Relaxed structures from a DFT study of interstitial Li at the P core of the perfect 60° dislocation in InP (F-43m)

They can include metastable forms and reference structures, such as a clean host or a free molecule. Learned potentials proposed many of the starting structures, and made any amorphous part.

The defect in the dipole's cell (In288LiP288, charge +1), relaxed in r2SCAN:
577
Lattice="19.6787 -20.5315 -0.9592 23.5939 20.5315 0.4259 0 0 16.707" pbc="T T T"
P 25.767 -0.472 -0.315
P 23.943 -3.85 -0.029
In 19.101 -2.981 -0.01
In 26.353 -2.99 -0.03
P 21.716 -7.257 0.141
In 24.123 -6.412 0.111
P 16.76 -3.894 0.106
P 31.574 -3.571 0.104
P 21.514 -17.534 0.191
In 23.969 -16.655 0.181
P 24.135 -14.089 0.216
In 26.579 -13.257 0.228
P 26.642 -10.672 0.201
In 21.779 -9.818 0.203
In 29.075 -9.802 0.232
P 29.09 -7.191 0.155
In 16.925 -6.439 0.226
In 31.516 -6.226 0.204
In 12.101 -3.222 0.217
In 16.809 -16.686 0.253
P 16.952 -14.133 0.324
In 19.343 -13.241 0.251
P 19.38 -10.684 0.258
In 14.638 -9.894 0.396
P 14.58 -7.369 0.414
In 34.198 -2.895 0.407
P 12.244 -10.716 0.513
In 9.834 -6.597 0.609
P 42.135 -0.467 0.564
In 37.46 0.436 0.601
P 7.42 -7.318 0.734
P 9.807 -4.088 0.736
P 34.993 -0.419 0.689
P 38.002 2.955 0.757
In 5.375 -2.929 0.891
In 33.449 4.063 0.933
In 35.857 7.298 0.875
P 33.441 6.568 0.99
P 6.122 -0.439 1.076
In 1.314 0.465 1.075
P 31.091 3.182 1.063
In 31.022 10.693 1.087
In 8.655 0.41 1.153
P 9.236 2.924 1.187
In 28.666 7.357 1.167
P 28.625 9.883 1.193
P 11.777 6.295 1.291
P 26.318 6.427 1.301
In 14.202 7.229 1.347
P 14.211 9.837 1.273
P 21.491 9.818 1.342
In 16.649 10.68 1.334
In 23.89 10.696 1.3
P 16.725 13.261 1.331
P 23.955 13.253 1.332
In 26.348 14.157 1.277
In 11.804 3.68 1.353
In 26.455 3.883 1.359
P 19.125 6.398 1.397
In 21.53 7.259 1.376
In 19.173 14.095 1.362
P 19.398 16.656 1.425
P 26.558 16.708 1.366
In 21.856 17.545 1.419
P 16.88 2.971 1.484
P 24.116 2.961 1.479
In 19.292 3.837 1.494
P 14.963 -0.52 1.692
P 29.32 -0.422 1.73
In 17.324 0.434 1.725
P 22.205 -0.462 1.793
In 24.561 0.434 1.751
In 22.691 -2.992 2.045
In 31.422 0.859 2.021
P 20.309 -3.855 2.096
P 27.683 -3.804 2.093
In 15.512 -3.03 2.147
In 30.123 -2.895 2.133
P 25.377 -7.246 2.211
In 20.502 -6.408 2.23
In 27.798 -6.382 2.227
P 17.936 -17.575 2.331
In 20.353 -16.655 2.283
P 20.522 -14.098 2.334
In 22.937 -13.228 2.303
P 22.992 -10.664 2.293
P 30.276 -10.712 2.339
In 25.414 -9.821 2.284
P 18.122 -7.281 2.316
P 32.728 -7.159 2.316
In 15.811 -13.254 2.429
In 18.197 -9.83 2.356
P 13.195 -3.93 2.41
P 15.821 -10.718 2.473
In 13.358 -6.468 2.47
In 35.201 -6.387 2.457
P 35.384 -3.81 2.503
In 11.052 -9.905 2.615
In 37.9 -2.994 2.555
In 40.993 0.432 2.647
P 11.015 -7.392 2.681
P 38.547 -0.487 2.682
In 6.29 -6.438 2.844
In 34.046 0.68 2.819
In 8.795 -3.167 2.884
In 36.951 3.918 2.859
P 37.013 6.445 2.948
P 6.393 -3.899 2.961
P 34.559 3.161 2.999
P 2.465 -0.427 3.146
In 32.262 7.377 3.093
In 4.946 0.461 3.153
P 5.484 2.996 3.222
In 29.92 4.049 3.165
P 29.872 6.558 3.242
P 32.222 9.891 3.159
P 9.58 -0.731 3.252
In 7.986 3.81 3.268
P 8.104 6.39 3.284
In 27.449 10.729 3.294
In 13.004 10.752 3.347
In 10.56 7.208 3.365
In 25.12 7.284 3.394
P 17.865 9.817 3.427
P 25.072 9.833 3.381
In 20.287 10.671 3.431
P 20.364 13.234 3.447
P 27.486 13.268 3.351
In 22.781 14.113 3.427
P 13.158 2.868 3.452
P 27.649 3.011 3.454
In 15.578 3.805 3.54
P 15.461 6.385 3.45
P 22.741 6.398 3.466
In 17.886 7.245 3.477
P 23.01 16.669 3.496
In 25.43 17.592 3.46
P 20.528 2.969 3.604
In 22.908 3.845 3.556
In 13.62 0.308 3.663
P 18.566 -0.451 3.849
In 20.942 0.43 3.832
In 28.09 0.503 3.786
P 25.775 -0.471 3.874
P 23.948 -3.849 4.157
In 19.061 -2.976 4.151
In 26.358 -2.989 4.151
P 21.72 -7.259 4.324
P 29.091 -7.187 4.334
In 24.126 -6.411 4.292
P 16.711 -3.874 4.258
P 31.575 -3.57 4.282
P 21.517 -17.535 4.359
In 16.81 -16.692 4.432
In 23.974 -16.648 4.35
P 24.135 -14.085 4.389
In 26.581 -13.26 4.412
In 19.347 -13.244 4.432
P 19.384 -10.687 4.441
P 26.644 -10.673 4.38
In 21.782 -9.82 4.385
In 29.074 -9.797 4.413
In 16.909 -6.421 4.396
In 31.518 -6.225 4.383
P 11.441 -0.658 4.447
P 16.956 -14.139 4.504
In 14.621 -9.845 4.552
P 14.546 -7.308 4.551
In 12.078 -3.113 4.573
In 34.2 -2.893 4.586
P 12.243 -10.707 4.69
P 42.112 -0.471 4.721
In 9.822 -6.625 4.793
In 37.463 0.436 4.781
P 7.408 -7.333 4.916
P 9.813 -4.134 4.939
P 34.992 -0.415 4.868
P 38.002 2.954 4.934
In 5.349 -2.937 5.066
In 33.452 4.066 5.109
In 35.86 7.306 5.05
In 1.278 0.47 5.21
P 31.095 3.181 5.24
P 33.443 6.572 5.165
P 6.031 -0.447 5.263
In 8.557 0.402 5.284
In 28.661 7.352 5.344
In 31.016 10.682 5.265
P 9.219 2.906 5.354
P 14.208 9.831 5.449
P 28.619 9.876 5.37
In 11.791 3.63 5.495
In 26.45 3.877 5.537
P 11.774 6.268 5.461
P 26.313 6.421 5.479
In 14.191 7.221 5.52
P 21.488 9.814 5.518
In 16.646 10.674 5.51
In 23.886 10.692 5.476
P 23.949 13.248 5.508
P 16.722 13.256 5.506
In 19.168 14.091 5.537
In 26.343 14.148 5.452
P 26.539 16.698 5.537
P 19.122 6.395 5.574
In 21.527 7.254 5.552
P 19.39 16.652 5.597
In 21.845 17.54 5.586
P 16.872 2.965 5.658
P 24.109 2.957 5.66
In 19.28 3.834 5.672
P 14.96 -0.526 5.823
P 29.329 -0.421 5.909
In 17.307 0.424 5.9
In 24.529 0.427 5.922
P 22.162 -0.463 5.96
In 22.669 -2.991 6.215
In 31.426 0.864 6.214
P 20.283 -3.849 6.258
P 27.688 -3.805 6.273
In 15.509 -3.011 6.336
In 30.127 -2.896 6.312
P 25.38 -7.249 6.39
In 20.49 -6.403 6.402
In 27.8 -6.382 6.407
P 17.941 -17.584 6.506
In 20.358 -16.667 6.457
P 20.527 -14.108 6.511
In 22.941 -13.236 6.484
P 22.995 -10.671 6.472
P 30.275 -10.721 6.515
In 18.19 -9.822 6.529
In 25.415 -9.823 6.462
P 18.108 -7.272 6.485
P 32.728 -7.165 6.494
In 15.807 -13.239 6.595
P 15.808 -10.698 6.627
In 35.2 -6.392 6.633
In 13.361 -6.495 6.662
P 13.223 -3.972 6.655
P 35.386 -3.814 6.679
In 37.902 -2.997 6.733
In 11.048 -9.913 6.798
In 41.01 0.422 6.829
P 11.012 -7.404 6.865
P 38.558 -0.491 6.858
In 6.279 -6.444 7.022
In 8.77 -3.176 7.047
In 34.053 0.683 7.002
In 36.954 3.922 7.035
P 6.367 -3.909 7.135
P 37.014 6.449 7.124
P 34.561 3.165 7.176
P 2.356 -0.429 7.303
In 4.787 0.492 7.267
In 29.918 4.049 7.339
In 32.26 7.373 7.27
P 32.218 9.885 7.337
P 9.464 -0.715 7.414
P 5.473 2.993 7.394
P 29.869 6.556 7.418
In 7.999 3.778 7.453
P 8.1 6.368 7.465
In 10.552 7.196 7.524
In 13.003 10.744 7.523
In 27.443 10.723 7.471
P 27.475 13.26 7.529
P 13.144 2.87 7.618
P 27.649 3.008 7.63
P 15.454 6.377 7.624
P 22.734 6.391 7.645
In 25.113 7.277 7.571
P 17.86 9.81 7.604
P 25.065 9.826 7.558
In 20.281 10.664 7.607
P 20.355 13.227 7.622
In 22.77 14.106 7.602
In 25.401 17.58 7.628
In 15.57 3.797 7.71
In 22.897 3.837 7.736
In 17.88 7.237 7.653
P 22.985 16.662 7.669
In 13.587 0.305 7.774
P 20.514 2.963 7.783
P 18.528 -0.456 8.043
P 25.766 -0.474 8.038
In 20.91 0.424 8.016
In 28.082 0.498 7.955
P 23.94 -3.851 8.323
In 19.058 -2.976 8.33
In 26.35 -2.991 8.323
P 16.711 -3.873 8.44
P 21.513 -17.54 8.542
In 23.97 -16.666 8.531
P 21.715 -7.259 8.493
P 29.092 -7.194 8.512
In 24.121 -6.412 8.464
P 31.578 -3.572 8.46
P 11.384 -0.662 8.507
In 16.813 -16.694 8.602
P 24.137 -14.098 8.57
In 26.581 -13.265 8.588
In 19.347 -13.247 8.604
P 19.382 -10.689 8.608
P 26.643 -10.678 8.557
In 21.78 -9.821 8.557
In 29.074 -9.806 8.591
In 16.904 -6.42 8.575
In 31.518 -6.228 8.56
P 16.956 -14.141 8.666
In 14.625 -9.864 8.729
P 14.552 -7.333 8.735
In 12.03 -3.117 8.754
In 34.204 -2.895 8.763
P 12.243 -10.714 8.871
P 42.116 -0.475 8.917
In 9.815 -6.623 8.97
P 35.005 -0.42 9.043
In 37.475 0.433 8.957
P 7.402 -7.337 9.092
P 9.775 -4.134 9.117
P 38.005 2.953 9.108
In 5.299 -2.968 9.235
In 35.858 7.3 9.229
In 33.45 4.063 9.286
P 33.442 6.569 9.343
P 5.77 -0.447 9.377
In 8.225 0.262 9.419
In 1.287 0.465 9.427
P 31.092 3.18 9.414
In 31.012 10.679 9.441
P 9.204 2.8 9.531
In 28.66 7.349 9.52
P 28.616 9.873 9.547
In 11.779 3.688 9.643
P 11.767 6.289 9.644
P 14.206 9.823 9.628
In 26.323 14.135 9.627
In 26.45 3.876 9.712
P 26.312 6.42 9.655
In 14.2 7.212 9.7
In 21.514 7.242 9.73
P 21.477 9.802 9.695
In 16.643 10.669 9.688
In 23.875 10.681 9.653
P 23.933 13.236 9.684
P 16.72 13.251 9.684
In 19.166 14.087 9.715
P 26.496 16.682 9.711
P 16.845 2.938 9.832
P 24.11 2.956 9.834
P 19.108 6.377 9.751
P 19.388 16.649 9.777
In 21.844 17.538 9.771
In 19.258 3.813 9.853
P 14.827 -0.529 10.097
P 22.176 -0.467 10.12
P 29.322 -0.424 10.08
In 17.217 0.388 10.089
In 24.538 0.427 10.091
P 20.291 -3.852 10.43
P 27.683 -3.807 10.445
In 22.674 -2.994 10.388
In 31.426 0.855 10.368
In 15.502 -3.002 10.511
In 30.123 -2.897 10.486
In 20.356 -16.666 10.639
P 22.991 -10.671 10.646
In 25.412 -9.825 10.638
P 25.376 -7.25 10.564
In 20.494 -6.405 10.575
In 27.797 -6.384 10.581
Li 11.141 0.771 10.552
P 17.937 -17.579 10.686
P 20.523 -14.107 10.687
In 22.939 -13.237 10.658
P 30.274 -10.728 10.694
In 18.194 -9.829 10.701
P 18.115 -7.279 10.655
P 32.728 -7.167 10.671
In 15.813 -13.263 10.765
P 15.822 -10.728 10.791
In 13.349 -6.517 10.831
In 35.2 -6.392 10.811
P 13.22 -3.99 10.806
P 35.387 -3.814 10.859
In 37.904 -2.996 10.913
In 11.045 -9.917 10.977
P 10.998 -7.407 11.046
P 38.558 -0.49 11.042
In 41.009 0.425 11.017
In 6.276 -6.434 11.194
In 8.76 -3.093 11.209
In 34.049 0.678 11.169
In 36.951 3.915 11.211
P 6.371 -3.901 11.298
P 37.013 6.441 11.301
P 9.411 -0.67 11.408
P 34.559 3.159 11.351
In 32.258 7.369 11.447
P 2.39 -0.434 11.52
In 4.842 0.472 11.55
In 29.918 4.044 11.516
P 32.215 9.881 11.513
P 5.475 2.985 11.577
In 8.001 3.767 11.6
P 8.099 6.359 11.637
P 29.868 6.551 11.594
In 27.442 10.725 11.646
In 10.549 7.187 11.728
In 25.115 7.279 11.746
P 25.065 9.827 11.733
In 13.002 10.741 11.702
P 27.474 13.262 11.701
P 13.072 2.715 11.799
P 27.648 3.007 11.806
P 15.431 6.327 11.805
P 22.736 6.393 11.819
In 17.859 7.211 11.829
P 17.85 9.79 11.78
In 20.272 10.654 11.784
P 20.351 13.22 11.8
In 22.767 14.102 11.782
In 25.4 17.581 11.819
In 15.513 3.729 11.879
In 22.902 3.84 11.909
P 22.985 16.659 11.854
P 20.521 2.963 11.955
In 28.084 0.498 12.131
P 18.564 -0.457 12.189
P 25.768 -0.474 12.212
In 20.938 0.424 12.171
In 13.738 0.141 12.344
P 23.94 -3.85 12.5
In 19.07 -2.978 12.503
In 26.351 -2.992 12.499
In 24.121 -6.412 12.641
P 16.725 -3.882 12.6
P 31.574 -3.572 12.634
P 21.515 -17.538 12.724
In 23.973 -16.661 12.71
P 24.134 -14.095 12.747
P 26.643 -10.681 12.731
In 21.779 -9.82 12.733
P 21.715 -7.259 12.669
P 29.089 -7.192 12.687
In 16.914 -6.428 12.743
In 31.516 -6.228 12.735
In 16.81 -16.691 12.784
In 26.58 -13.269 12.76
In 19.345 -13.246 12.78
P 19.38 -10.688 12.787
In 29.073 -9.804 12.766
P 16.953 -14.138 12.851
In 14.637 -9.906 12.888
P 14.577 -7.383 12.873
In 34.2 -2.894 12.939
P 12.243 -10.721 13.046
In 12.108 -3.267 12.96
In 9.8 -6.613 13.147
P 42.125 -0.472 13.103
In 37.464 0.434 13.135
P 34.992 -0.416 13.22
P 7.393 -7.34 13.265
P 9.771 -4.119 13.268
P 38.002 2.953 13.287
In 5.331 -2.937 13.396
P 11.583 -0.825 13.394
In 35.856 7.294 13.404
In 8.539 0.329 13.524
In 33.45 4.06 13.462
P 33.439 6.565 13.519
P 6.002 -0.453 13.608
In 1.298 0.463 13.625
P 31.092 3.179 13.593
In 31.01 10.676 13.615
P 9.196 2.858 13.711
In 28.659 7.348 13.695
P 28.613 9.872 13.722
In 11.758 3.594 13.837
P 11.771 6.239 13.819
P 26.311 6.419 13.831
P 14.206 9.817 13.803
In 23.884 10.691 13.828
In 26.337 14.147 13.802
In 26.451 3.876 13.888
P 19.12 6.399 13.927
In 14.185 7.204 13.872
In 21.527 7.256 13.904
P 21.485 9.814 13.871
In 16.643 10.667 13.862
P 23.945 13.246 13.861
P 16.721 13.25 13.861
In 19.168 14.088 13.893
P 26.525 16.696 13.891
P 16.869 2.956 14.005
P 24.111 2.957 14.009
In 19.277 3.841 14.019
P 19.393 16.651 13.957
In 21.851 17.54 13.955
P 22.176 -0.463 14.299
P 29.322 -0.423 14.258
In 17.444 0.441 14.301
In 24.54 0.427 14.267
P 15.135 -0.524 14.402
P 20.294 -3.852 14.609
P 27.682 -3.805 14.622
In 22.677 -2.99 14.566
In 31.421 0.859 14.558
P 25.376 -7.248 14.739
In 15.575 -3.046 14.712
In 30.122 -2.897 14.662
In 20.354 -16.66 14.816
In 22.937 -13.234 14.835
P 22.991 -10.668 14.823
In 25.412 -9.823 14.811
P 18.113 -7.278 14.833
P 32.728 -7.165 14.846
In 20.494 -6.406 14.753
In 27.797 -6.383 14.757
P 17.937 -17.576 14.864
P 20.522 -14.102 14.865
P 30.276 -10.726 14.866
In 18.191 -9.829 14.879
In 15.809 -13.25 14.95
P 15.812 -10.713 14.987
In 13.411 -6.66 15.004
In 35.2 -6.391 14.986
P 13.351 -4.164 14.952
P 35.386 -3.813 15.034
In 11.039 -9.921 15.149
In 37.903 -2.995 15.09
P 11.009 -7.41 15.209
P 38.555 -0.488 15.217
In 41.005 0.428 15.194
In 6.274 -6.45 15.372
In 8.733 -3.182 15.382
In 34.046 0.681 15.352
In 36.951 3.918 15.388
P 6.342 -3.913 15.475
P 34.558 3.161 15.53
P 37.013 6.444 15.478
P 11.639 -0.943 15.629
In 32.257 7.367 15.624
P 9.453 -0.706 15.716
P 2.454 -0.429 15.699
In 4.928 0.463 15.71
In 29.917 4.047 15.693
P 32.211 9.879 15.689
P 5.476 2.993 15.761
In 7.985 3.784 15.785
P 8.102 6.371 15.815
P 29.866 6.554 15.771
In 27.444 10.723 15.824
In 10.558 7.188 15.882
In 25.12 7.282 15.924
P 25.068 9.83 15.911
In 13.003 10.743 15.874
P 27.472 13.261 15.881
P 13.151 2.914 16.002
P 27.648 3.008 15.983
P 15.462 6.39 15.979
P 22.74 6.4 15.996
In 17.889 7.249 16.008
P 17.866 9.819 15.958
In 20.287 10.671 15.962
P 20.364 13.234 15.978
In 22.781 14.113 15.96
P 23.009 16.669 16.033
In 25.431 17.589 15.999
P 20.528 2.97 16.128
In 15.6 3.817 16.069
In 22.908 3.849 16.084
In 13.73 0.433 16.316
In 28.083 0.498 16.309
P 18.636 -0.453 16.424
In 20.993 0.439 16.383
